When the gas-phase dissociation C2HCl3⁻ → CCl2CCl⁻ + H (parent molecule: trichloroethylene) is calculated with ωB97M-V//ωB97X-D3(BJ) (remark: not checked against measurements), the energy of dissociation at 0 K is 2.52 eV. We ran ωB97M-V//ωB97X-D3(BJ) on the gas-phase dissociation YCl3(NHMe2)⁺ (in loosely held pieces) → YCl3 + HNMe2⁺ (remark: not checked against measurements) and found that its energy of dissociation at 0 K is 0.57 eV. We ran ωB97M-V//ωB97X-D3(BJ) on the gas-phase dissociation SnEtCl2⁺ → SnEtCl + Cl⁺ (remark: not checked against measurements) and found that its energy of dissociation at 0 K is 7.95 eV. We ran ωB97M-V//ωB97X-D3(BJ) on the gas-phase dissociation Zn(OH)(acac)⁺ → Zn(acac) + OH⁺ (acac: acetylacetonato) (remark: not checked against measurements) and found that its energy of dissociation at 0 K is 8.61 eV. When the gas-phase dissociation GeMe3(vinyl)⁺ → GeMe3⁺ + C2H3 is calculated with ωB97M-V//ωB97X-D3(BJ) (remark: not checked against measurements), the energy of dissociation at 0 K is 1.08 eV. When the gas-phase dissociation SnH2(PMe3)⁻ (in loosely held pieces) → SnH2⁻ + PMe3 is calculated with ωB97M-V//ωB97X-D3(BJ) (remark: not checked against measurements), the energy of dissociation at 0 K is 0.28 eV. When the gas-phase dissociation Si2Br6⁻ → SiBr3SiBr2 + Br⁻ (parent molecule: hexabromodisilane) is calculated with ωB97M-V//ωB97X-D3(BJ) (remark: not checked against measurements), the energy of dissociation at 0 K is 2.04 eV. We ran ωB97M-V//ωB97X-D3(BJ) on the gas-phase dissociation ZnMe(NEtMe)⁻ → Zn(NEtMe)⁻ + CH3 (remark: not checked against measurements; the ion is at best metastable) and found that its energy of dissociation at 0 K is 1.53 eV. When the gas-phase dissociation Ti(O)H⁺ → TiH + O⁺ is calculated with ωB97M-V//ωB97X-D3(BJ) (remark: not checked against measurements), the energy of dissociation at 0 K is 12.93 eV. When the gas-phase dissociation GaCl2(OH)⁺ → GaCl(OH)⁺ + Cl is calculated with ωB97M-V//ωB97X-D3(BJ) (remark: not checked against measurements), the energy of dissociation at 0 K is 0.96 eV. We ran ωB97M-V//ωB97X-D3(BJ) on the gas-phase dissociation TaHCl⁻ → TaH + Cl⁻ (remark: not checked against measurements; includes a large, rough spin-orbit shift; a ground state's spin is unsure) and found that its energy of dissociation at 0 K is 2.61 eV. We ran ωB97M-V//ωB97X-D3(BJ) on the gas-phase dissociation SbOF3⁻ → SbF3⁻ + O (remark: not checked against measurements; unsure, as CCSD(T) disagrees) and found that its energy of dissociation at 0 K is 3.68 eV. We ran ωB97M-V//ωB97X-D3(BJ) on the gas-phase dissociation Co(O)H2⁺ (rearranged) → CoH2 + O⁺ (remark: not checked against measurements; unsure, as CCSD(T) disagrees; the double hybrid and the other functionals disagree) and found that its energy of dissociation at 0 K is 12.42 eV. We ran ωB97M-V//ωB97X-D3(BJ) on the gas-phase dissociation BH(PH3)⁻ → BH⁻ + PH3 (remark: not checked against measurements) and found that its energy of dissociation at 0 K is 0.99 eV. When the gas-phase dissociation TiF4(NCMe)⁻ (in loosely held pieces) → TiF4⁻ + MeCN (NCMe: acetonitrile) is calculated with ωB97M-V//ωB97X-D3(BJ) (remark: not checked against measurements), the energy of dissociation at 0 K is 0.51 eV. We ran ωB97M-V//ωB97X-D3(BJ) on the gas-phase dissociation WS3⁻ → WS2 + S⁻ (remark: not checked against measurements; a ground state's spin is unsure) and found that its energy of dissociation at 0 K is 6.28 eV. When the gas-phase dissociation MgCp(NCO)⁻ → Mg(NCO) + Cp⁻ is calculated with ωB97M-V//ωB97X-D3(BJ) (remark: not checked against measurements), the energy of dissociation at 0 K is 2.16 eV. We ran ωB97M-V//ωB97X-D3(BJ) on the gas-phase dissociation TiCl3(acac)⁺ → TiCl2(acac) + Cl⁺ (acac: acetylacetonato) (remark: not checked against measurements) and found that its energy of dissociation at 0 K is 6.81 eV. When the gas-phase dissociation Et2S2⁺ → CH3CH2SSCH2CH2 + H⁺ (parent molecule: diethyl disulfide) is calculated with ωB97M-V//ωB97X-D3(BJ) (remark: not checked against measurements), the energy of dissociation at 0 K is 9.88 eV. When loss of O⁻ from gaseous ZrOCl2⁻ to give ZrCl2 is calculated with ωB97M-V//ωB97X-D3(BJ) (remark: not checked against measurements), the energy of dissociation at 0 K is 8.09 eV. We ran ωB97M-V//ωB97X-D3(BJ) on Cl atom loss from gas-phase TaFCl2⁻ to give TaFCl⁻ (remark: not checked against measurements; a ground state's spin is unsure) and found that its energy of dissociation at 0 K is 4.56 eV. When the gas-phase dissociation GeH2(SMe2)⁺ → GeH(SMe2)⁺ + H is calculated with ωB97M-V//ωB97X-D3(BJ) (remark: not checked against measurements), the energy of dissociation at 0 K is 1.91 eV. When the gas-phase dissociation Rh(EtCp)(C2H4)2⁺ → Rh(EtCp)(C2H4) + C2H4⁺ is calculated with ωB97M-V//ωB97X-D3(BJ) (remark: not checked against measurements), the energy of dissociation at 0 K is 5.16 eV. We ran ωB97M-V//ωB97X-D3(BJ) on the gas-phase dissociation Sn(NEtMe)⁻ → Sn + NEtMe⁻ (remark: not checked against measurements; an atom's spin-orbit lowering may be too small) and found that its energy of dissociation at 0 K is 2.50 eV. When the gas-phase dissociation CH2tBu⁻ → CH3C(CH)(CH3)2⁻ + H (parent molecule: neopentyl radical) is calculated with ωB97M-V//ωB97X-D3(BJ) (remark: not checked against measurements), the energy of dissociation at 0 K is 4.06 eV. We ran ωB97M-V//ωB97X-D3(BJ) on the reaction TiF3(NH2)⁺(g) → TiF2(NH2)⁺(g) + F(g) (remark: not checked against measurements) and found that its energy of dissociation at 0 K is 3.72 eV. When the reaction CrO2Cl⁺(g) → CrOCl⁺(g) + O(g) is calculated with ωB97M-V//ωB97X-D3(BJ) (remark: not checked against measurements; unsure, as CCSD(T) disagrees; the double hybrid and the other functionals disagree; a ground state's spin is unsure), the energy of dissociation at 0 K is 2.65 eV. When the gas-phase fragmentation of precursor ion [GaCl2(OH2)]⁻ (a loose complex) to product ion [GaCl2]⁻ by neutral loss of H2O is calculated with ωB97M-V//ωB97X-D3(BJ) (remark: not checked against measurements), the energy of dissociation at 0 K is 0.48 eV. We ran ωB97M-V//ωB97X-D3(BJ) on the fragmentation pathway [BH2(OH2)]⁺ → BH(OH2) + [H]⁺ (gas phase) (remark: not checked against measurements; a structure keeps a stray imaginary mode) and found that its energy of dissociation at 0 K is 11.62 eV. When the gas-phase dissociation Ru(EtCp)Et(CO)2⁺ → Ru(EtCp)Et(CO) + CO⁺ is calculated with ωB97M-V//ωB97X-D3(BJ) (remark: not checked against measurements), the energy of dissociation at 0 K is 8.14 eV. When the dissociation of Si(OH)⁻ into Si⁻ and OH in the gas phase is calculated with ωB97M-V//ωB97X-D3(BJ) (remark: not checked against measurements), the energy of dissociation at 0 K is 4.13 eV. We ran ωB97M-V//ωB97X-D3(BJ) on the gas-phase dissociation AlHEt⁻ → AlH + C2H5⁻ (remark: not checked against measurements) and found that its energy of dissociation at 0 K is 2.87 eV.